DFT results

DFT-PBEsol predicts that a (10-10) film of SmCd2 (about 9 Å thick, with Li for the outermost Cd) has a WF of 3.27 eV.
WC predicts that a film with its surfaces parallel to the (100) planes of ZrAuCu (thickness ≈ 8 Å, Ti substituted for the outermost Au) has a total magnetic moment per atom of 0.00 μB per atom.
r2SCAN+rVV10 predicts that a neutral Ag vacancy (site 3 of 3) in Mg6Ag5Sn [C2/m] (24-atom cell, from the pure elements) (remark: doubtful: it includes the strain energy of another functional's geometry) has a defect formation energy of 0.61 eV.
r2SCAN+SOC gives a germanium-for-platinum substitution (Ge$_{\mathrm{Pt}}$) in CaF2-type PtAl$_{2}$ (1 out of 16) (remark: doubtful) a ΔE$_{sub}$ of 2.02 eV.
rSCAN gives an indium-for-tin substitution (In$_{\mathrm{Sn}}$) (site 2 of 2) in Ag$_{2}$Sn$_{3}$Se$_{8}$ [#12] (1 out of 6) (remark: doubtful: it includes the strain energy of another functional's geometry) a ΔE$_{sub}$ of 0.04 eV.
BLYP predicts that a platinum-for-gold substitution (Pt$_{\mathrm{Au}}$) (next to 6 Au and 8 La) in La$_{2}$Au$_{3}$ [#139] (1 out of 15) has a DOS within ~0.4 eV of E$_{F}$ of 0.632 states/eV per atom.
DFT-HSE06 gives Sn substituting for In in La2Pd4InAl [P-3m1] (1 in 4) (remark: doubtful: it includes the strain energy of another functional's geometry) a ΔE$_{sub}$ of -0.23 eV.
DFT-HSE06 predicts that a silver-for-magnesium substitution (Ag$_{\mathrm{Mg}}$) in MgSO$_{4}$ [#31] (1 out of 4) (remark: doubtful: this method may have relaxed the cell to another structure than the given one) has a computed largest energy gap near the Fermi level of 4.449 eV and a computed occupied-unoccupied gap of 2.209 eV.
DFT-PBEsol gives Zr$_{2}$RhNi$_{6}$ [#12] (remark: without LO-TO splitting) a highest-frequency Γ mode without LO–TO splitting of 394 cm-1.
DFT-r2SCAN predicts that Bi substituting for Sn (site 1 of 3) in Ba2MgAg3Sn4 [C222] (1 in 12) has a lattice parameter a of 6.749 Å, a b of 6.778 Å, a unit-cell parameter c of 12.05 Å, a mean dopant–neighbour distance over the 4 closest atoms of 2.977 Å and a relative change in volume per atom of 0.937 %.
r2SCAN+SOC predicts that a neutral boron vacancy defect (Vac$_{\mathrm{B}}$) in YZrB$_{4}$ [#191] (24-atom host supercell) has a DOS within ~0.4 eV of E$_{F}$ of 0.275 states/eV per atom.
DFT-HSE06 predicts that the (001) surface of YGeBi [#63] (film thickness 10.4 Å) has a computed energy band gap of 0.00 eV.